Within transition-state theory on r2SCAN+rVV10, the reaction [C6H17N2Si]* + Ta(NMe2)5 → NMe2* + [C6H17N2Si]Ta(NMe2)4* (Ta(NMe2)5 = pentakis(dimethylamido)tantalum) at a full inhibitor layer of bis(dimethylamino)dimethylsilane (bound by SiMe2(NMe2)2 → SiC6H17N2* + ½ H2; 1.9 per nm²), less one molecule per cell, on bare ruthenium(0001) (surface cell area 1.57 nm², p = 10 Pa) (remark: not checked against measurements; a structure isn't fully relaxed; from a constrained structure, not a true saddle; with estimated vibrations) is found to have a log10 of the prefactor of the reaction from the adsorbed state in s⁻¹ (250 °C) of 9.0 and a log10 of the rate constant of the reaction from the adsorbed state in s⁻¹ (250 °C) of -20.6.
The reaction O-H* + Ge2H6 → O-GeH3* + GeH4 on methylated amorphous SiO2 (a model of SiOCH), with 2.8 Si-CH3 and 1.4 OH per nm² (1.45 nm² cell, gas at 10 Pa) was studied in transition-state theory on r2SCAN+rVV10 (remark: this method missed its lab check on sticking probabilities; one patch of a glass that a learned potential made; the slab may have a lower form; with estimated vibrations), where its log10 of the prefactor of the reaction from the adsorbed state in s⁻¹ (250 °C) equals 12.2 and its log10 of the rate constant of the reaction from the adsorbed state in s⁻¹ (250 °C) equals -7.2.
The reaction Hf(NMe2)4 → Hf(NMe2)3* + NMe2* (Hf(NMe2)4 = tetrakis(dimethylamido)hafnium) at a full inhibitor layer of pyrrole (bound by pyrrole → C4H4N* + ½ H2; 4.7 per nm²), less one molecule per cell, on bare tungsten(110) (surface cell area 1.48 nm², p = 10 Pa) was studied in transition-state theory on r2SCAN+rVV10 (remark: not checked against measurements; with estimated vibrations), where its log10 of the prefactor of the reaction from the adsorbed state in s⁻¹ (250 °C) equals 8.2 and its log10 of the rate constant of the reaction from the adsorbed state in s⁻¹ (250 °C) equals -6.7.
The reaction Mo(CO)6 → MoC6O6(NH2)* (in which the surface's Si-N bond parts, with what it took from the surface in brackets) at a full inhibitor layer of CF3COOH (bound by CF3COOH + NH2* → C2O2F3* + NH3; 3.4 per nm²) on amorphous Si3N4 with 4.3 NH2 and 4.3 NH per nm² (1.16 nm² cell, gas at 10 Pa) was studied in transition-state theory on r2SCAN+rVV10 (remark: not checked against measurements; its edge-sharing tetrahedra may be unusually reactive; one patch of a glass that a learned potential made; the slab has a lower form; with estimated vibrations), where its log10 of the prefactor of the reaction from the adsorbed state in s⁻¹ (250 °C) equals 12.2 and its log10 of the rate constant of the reaction from the adsorbed state in s⁻¹ (250 °C) equals -9.3.